Computed values

compound; symmetry; theory; remark; magnetic moment [Bohr magnetons per atom]
C5H4O2N4; P-1, triclinic; r²SCAN+rVV10; -; 0.00
Ca2TeS; I-42d; r²SCAN+rVV10; -; 0.00
yttrium carbodiimide; C2/m, monoclinic; r²SCANh; -; 0.00
CuAl7Ti8N16; P-1, triclinic; PBEsol; -; 0.00
Er4Sb3Se; R-3m; r²SCAN+rVV10; 4f moments left out; 0.00
Zr2CuAl; Fm-3m; r2SCAN; -; 0.00
Zn7Be8PdS16; P1, triclinic; r2SCAN; the magnetic order is undecided; 0.06
inverse perovskite Ba3PbO; Pm-3m; r2SCAN; -; 0.00
AgBiGeTe3; Imm2, orthorhombic; r²SCAN+rVV10; -; 0.00
Cs8Cu16ZrV7Se32; P1, triclinic; r²SCAN+rVV10; -; 0.00
Fe13Ge3; Pm-3m, cubic; r2SCAN; -; 2.09
Cs2Hg3Se4; Ibam; r²SCAN+rVV10; -; 0.00
CeRh3; Pm-3m; r2SCAN; -; 0.00
Li4Zr3S8; R-3m; r2SCAN; -; 0.00
Nb2PtTe6; C2/m, monoclinic; optB86b-vdW; -; 0.00
Mn2Fe3Al4; P1, triclinic; r2SCAN; -; 0.00
Li2BaTa2O7; I4/mmm, tetragonal; r²SCAN+rVV10; -; 0.00
Mg3TiO2(BO3)2; Pmc2_1, orthorhombic; r²SCAN+rVV10; -; 0.00
SrNbO4; P-1, triclinic; r²SCAN+rVV10; -; 0.00
HfSe2S; P21/m; HSEsol; -; 0.00
Heusler Ni2MnGe; Fm-3m, cubic; r2SCAN; -; 1.08
Fr3As2Cl9; Pnma, orthorhombic; r²SCAN+rVV10; -; 0.00
YBi3Si6O18; P3, trigonal; r²SCANh; -; 0.00
ordered NaBr0.5Cl0.5; R-3m, rhombohedral; r2SCAN; -; 0.00